DFT results

Within DFT-PBEsol, Co$_2$VSi$_3$ [P$\bar{4}$m2] is found to have a mean atomic volume of 12.8 Å³ per atom.